Q: What does r²SCAN+rVV10 give for cubic Si(100)/orthorhombic BaNb2O6(021)?
A: The work of separation (WoS) is 1.37 J m-2, the shortest interatomic distance across the interface is 1.60 Å and the dipole potential step across the interface is 1.36 eV.

Q: What does r²SCAN+rVV10 give for cubic GaAs(110)/hexagonal WS2(0001)?
A: The work of separation (WoS) is 0.250 J m-2, the shortest interatomic distance across the interface is 3.38 Å and the dipole potential step across the interface is -0.0483 eV.

Task: estimate the r²SCAN+rVV10 result for tetragonal Ba2PbO4(112)/cubic ZrO2(111), fit 2.
Answer: work of separation (WoS) 1.53 J m-2, shortest interatomic distance across the interface 2.03 Å and dipole potential step across the interface -1.33 eV

Q: What does r²SCAN+rVV10 give for tetragonal Rb2CaH4(001)/cubic InP(110)?
A: The work of separation (WoS) is 0.350 J m-2, the shortest interatomic distance across the interface is 1.79 Å and the dipole potential step across the interface is -1.61 eV.

Q: What does r²SCAN+rVV10 give for R-3m Ge4As2Te7(0001) on P63/mmc InSe(0001)?
A: The work of separation (WoS) is 0.290 J m-2, the shortest interatomic distance across the interface is 3.96 Å and the dipole potential step across the interface is -0.149 eV.

Task: estimate the r²SCAN+rVV10 result for cubic TiN(100)/orthorhombic CuSbS2(001) (remark: this method failed a lab check: work of separation).
Answer: work of separation (WoS) 1.01 J m-2

Q: What does r²SCAN+rVV10 give for orthorhombic Ca3VN3(001)/tetragonal MgGeP2(110)?
A: The work of separation (WoS) is 1.80 J m-2, the shortest interatomic distance across the interface is 2.24 Å and the dipole potential step across the interface is -1.82 eV.

Task: estimate the r²SCAN+rVV10 result for hexagonal YCu5(0001)/cubic Cu(100), fit 2.
Answer: work of separation (WoS) 3.36 J m-2, shortest interatomic distance across the interface 2.40 Å and contact potential across the interface -0.519 eV